Calculated properties

Crystal & Space group & System & Method & Remark & Result & experimental value \\
\hline
Heusler Co$_2$FeGe & Fm$\bar{3}$m & - & HSE06 & - & atomic volume 11.7 Å3/atom & - \\
HfSn2WSe8 & P3m1 & - & mBEEF & - & DOS within ~0.4 eV of E$_F$ 0.201 states/eV per atom & - \\
MgTiCl$_6$ & P3 & - & r2SCAN & - & formation enthalpy -1.86 eV per atom & - \\
COS & R3m & at p = 4.5 GPa & r2SCAN+D3(BJ) & - & electron effective mass 1.36 m_e & - \\
Cd$_2$BiSbO$_6$ & R$\bar{3}$ & in the unit cell of Zn$_2$BiSbO$_6$ & HSE06 & - & computed bandgap 3.16 eV & - \\
LaZnAlGaGe & P4mm & - & r2SCAN & - & formation enthalpy -0.50 eV per atom & - \\
Sr$_2$NaO$_2$I & R$\bar{3}$m & - & GW (G0W0@r2SCAN) & - & computed bandgap 3.40 eV & - \\
La$_6$SbBi$_5$ & C2/m & -0.75% axial strain in the [100] direction & PBEsol & - & computed bandgap 0.00 eV & - \\
PbTaO$_3$ & Pm$\bar{3}$m & - & SevenNet-0 (machine-learned potential) & - & θ$_D$ from elastic constants 327.7 K & - \\
Ti$_3$Ta$_2$NbGe$_4$ & Amm2 & biaxially strained by +2% in the (001) plane, cell otherwise fixed & SOGGA & - & DOS within ~0.2 eV of E$_F$ 0.381 states/eV per atom & - \\
CrIr$_7$ & Fm$\bar{3}$m & under biaxial strain of +3% in the (111) plane & r2SCAN & - & atomic volume 14.7 Å3/atom & - \\
alpha-ThSi2-type LaSi2 & I41/amd & - & HSE06 & - & formation enthalpy -0.71 eV per atom & formation enthalpy = -44.4 kcal/mol (298 K) \\
YAlO$_2$S & P4mm & - & PBE0 & - & computed minimum direct band gap 5.459 eV; median energy of optical transitions 9.973 eV & - \\
MnPd & P4/mmm & at p = 6 GPa & r2SCAN & not the ground state; doubtful: it relaxed to a cell whose proportions differ from the given one's by over 8% & DOS within ~0.2 eV of E$_F$ 0.355 states/eV per atom; mean Fermi velocity ⟨v$_F$⟩ 7.331 10⁵ m/s; spin polarization around the Fermi energy -21.08 %; largest on-site spin moment 4.114 Bohr magnetons & MnPd (CuAuI type, P4/mmm) at ambient pressure: ordered moment = 4.4 μB (for Mn, 298 K, neutron diffraction) \\
Cd$_2$MoWO$_8$ & I$\bar{4}$ & - & PET-MAD-S 1.6 (machine-learned potential) & - & atomic volume 12.4 Å3/atom & - \\
Zr$_4$GaSiC$_2$ & P$\bar{6}$m2 & - & r2SCAN & - & a-axis length 3.333 Å; lattice parameter c 13.81 Å; density 6.081 g/cm3; ⟨d$_{NN}$⟩ 2.456 Å; smallest first-neighbour distance of zirconium 2.299 Å; longest Zr–neighbour distance in the first coordination sphere 2.318 Å & - \\